DFT results

Calculations on ordered CdSi₀.₅Ge₀.₅P₀.₅Sb₀.₅As (P1) with DFT-LDA (remark: doubtful: it includes the strain energy of another functional's geometry) yield a formation enthalpy of -0.03 eV atom⁻¹.
Calculations on ZrTaAu₈ (Cmmm) with SOGGA yield a formation enthalpy of -0.16 eV atom⁻¹.
Calculations on Hg₂Al (P6₃mc) with MACE-MPA-0 (machine-learned potential) yield a formation enthalpy of 0.14 eV atom⁻¹.
With RPA@r2SCAN, we obtain for SbAlF₆ (R-3) a formation enthalpy of -2.98 eV atom⁻¹.
Calculations on TiRuNiAl (F-43m) with DFT (r2SCAN) yield a formation enthalpy of -0.73 eV atom⁻¹.
With DFT-LDA, we obtain for PdCd₂Ga (Fmmm) (remark: doubtful: it includes the strain energy of another functional's geometry) a formation enthalpy of -0.19 eV atom⁻¹.
Calculations on Na₂CaSnSTe₃ (Cm) with vdW-DF (remark: doubtful: it includes the strain energy of another functional's geometry) yield a formation enthalpy of -0.93 eV atom⁻¹.
With OFR2, we obtain for Ca₂AuSn (P4/mmm) a formation enthalpy of -0.72 eV atom⁻¹.